1. wurtzite GaN alloyed with Zn and Ge at 12.5% and 12.5% of the cation sites, respectively, relaxed lattice parameters and positions (zero stress), one Ga36Zn6Ge6N48 SQS, no configurational averaging: HSE06 (remark: not checked against measurements) thickness-extensional coupling factor squared, k_t² 1.3 %
2. wurtzite Zn0.67Mg0.33O with Ca on 16.7% of the cation sites, stress-free, one quasi-random Zn24Mg16Ca8O48 cell: r2SCAN+rVV10 (remark: not checked against measurements) thickness-extensional coupling factor squared, k_t² 24.3 %